First-principles data

| Crystal | Case | Method | Remark | Result |
|---|---|---|---|---|
| gaseous SbCl3(NMe3) | name: trichloro(trimethylamine)antimony | ωB97M-V//ωB97X-D3(BJ) | not checked against measurements | IE_v 9.12 eV; first adiabatic ionization energy (cation fragmented but still loosely held together) 7.79 eV; adiabatic electron affinity (EA_a) 1.54 eV; vertical detachment energy (VDE) of the anion 3.52 eV |
| amorphous ternary oxide containing indium and gallium in a mole ratio of 1 to 2 | Ga atom (neighbours O at 1.81, 1.87, 1.92, 2.08 and 2.08 Å; nearest metal In at 3.06 Å; 2.73 Å from the defect) at interstitial H (charge +1; as a hydroxyl; nearest metals In at 2.5 Å, In at 2.5 Å, In at 2.7 Å, Ga at 2.7 Å and Ga at 2.7 Å) | DFT (r2SCAN) | not checked against measurements; a learned potential made the glass; without the cell's charged background, about 0.2 eV higher per unit of positive charge; with the core hole its sign may differ | Ga 1s XPS binding energy shift (initial-state approximation) referenced to the mean of all Ga sites in the defect-free film 0.07 eV; initial-state ΔBE(Ga 1s) vs. the same atom without the defect 0.33 eV |
| free-standing α-Ga2O3(11-20) thin film (corundum, R-3c, 10 cation layers) | clean slab, indexed to a 5.0 × 5.0 × 13.4 Å bulk cell | one-shot HSE06 on r2SCAN+rVV10 orbitals and geometries | not checked against measurements | surface energy per unit area (mean of both faces) 1.42 J/m²; excess energy over the bulk β (C2/m) phase 244.4 meV per cation; polymorph energy difference, parent bulk minus β (C2/m) 72.4 meV per cation |
| clean m-HfO2(-111) | surface Hf atom (bonded to 6 O, and to O of the adsorbate; 0.8 Å below the adsorbate-free surface's top heavy atom) beside adsorbed atomic O, adsorption density 0.76 nm⁻² | r2SCAN on r2SCAN+rVV10 geometries | - | net Bader charge of the hafnium atom in the ground state 2.63 e; Bader charge on Hf in the core-hole state, including the charge of the hole 2.77 e |
| COOH adsorbed on the (321) face of molybdenum with an existing adlayer of 1.8 acac/nm² | 1.67 nm² cell, acac: acetylacetonate | RPBE//rev-vdW-DF2 | the same calculation in rev-vdW-DF2 missed its lab check on clean surfaces; the layer has a lower arrangement that the search missed; the clean surface's cell may differ in width | adsorption energy penalty vs. the clean surface (positive = weaker binding) 0.14 eV |
| single Zr adatom on monolayer MoTe2 | - | transition-state theory on HSE06//r2SCAN+rVV10 with r2SCAN+rVV10's prefactor | the same calculation in r2SCAN+rVV10 missed its lab check on barriers | surface-diffusion hop rate per path, lowest-barrier direction, 25 °C 15000 s⁻¹; surface-diffusion hop rate per path, lowest-barrier direction, 100 °C 810000 s⁻¹; surface-diffusion hop rate per path, lowest-barrier direction, 250 °C 7.6e+07 s⁻¹; surface-diffusion hop rate per path, lowest-barrier direction, 400 °C 9.4e+08 s⁻¹ |
| reaction Zr(N(CH3)2)3Cp(g) + Si2H6(g) → ZrSi2(s) + 3 CH3NCH2(g) + 5/2 C2H4(g) + 2 H2(g) | - | rev-vdW-DF2 | this method missed its lab check, putting depositions too far uphill | reaction energy (electronic) 3.51 eV; ΔG_rxn (200 °C, each gas at 1 bar) -0.48 eV; ΔG_rxn (300 °C, each gas at 1 bar) -1.25 eV; ΔG_rxn (400 °C, each gas at 1 bar) -2.01 eV |
| amorphous oxide with a metal composition of In:Ga:Zn = 3:1:2 | In atom (bonded to 5 O; to 6 O without the defect; 2.48 Å from the defect) at an O vacancy (charge +2; the missing O was bonded to 1 In, 2 Ga and 1 Zn; nearest metals Zn at 2.2 Å, Ga at 2.3 Å, Ga at 2.4 Å, In at 2.5 Å and Zn at 3.4 Å) | HSE06 on r2SCAN geometries | such values missed their lab check, which had only other elements; a learned potential made the glass | ¹¹⁵In quadrupolar coupling constant C_Q 184 MHz |
| gas-phase dissociative electron attachment e⁻ + W(O)Et4 → W(O)Et3 + C2H5⁻ | - | PBE0-D3(BJ)//ωB97X-D3(BJ) | not checked against measurements | Eth (thermochemical, 0 K) 2.11 eV |
| pristine β-Si3N4(10-10) | In atom (in CH3In; bonded to C, and to 2 N of the surface) of reacted InMe3 (split into CH3In (on N) and 2 × CH3 (on Si)), adsorption density 0.76 nm⁻² | r2SCAN ΔSCF on r2SCAN+rVV10 geometries | its lab check passed, but had no case like this; its calibration, in a metal, may not carry over; other products may be lower | In 3d5/2 BE (vs. E_vac of the adsorbate-free surface, one-point calibration to experiment) 451.46 eV |
| Si3N4/Al0.25Ga0.75N (polar faces) | N atom (bonded to 2 H at 1.01 to 1.04 Å and 2 Si at 1.77 to 1.93 Å; 4.1 Å from the defect's centre; 1.4 Å into the amorphous Si3N4 from the interface at the N face (000-1) of Al0.25Ga0.75N) at an N vacancy (charge +3; 3.7 Å into the amorphous Si3N4 from the interface at the N face (000-1) of Al0.25Ga0.75N) in a stack | hybrid DFT (HSE06) | one small model of the interface; includes a wider rearrangement of the stack; atoms move off their sites; a bond of the stack has broken | net charge on N from ground-state IAO population analysis -0.85 e |
| AlI3 adsorbed on Al-terminated θ-CuAl2(001) precovered with 2.2 hfac per nm² | 1.83 nm² cell, hfac: hexafluoroacetylacetonate | optB88-vdW//rev-vdW-DF2 | the same calculation in rev-vdW-DF2 missed its lab check on clean surfaces; the surface itself rearranges; the layer rearranges into a higher form than its reference, and a lower one may exist; an adsorbed state may be short-lived; the layer has a lower arrangement that the search missed; the search may have missed a lower arrangement of the layer | adsorption energy E_ads (negative = bound) -1.08 eV |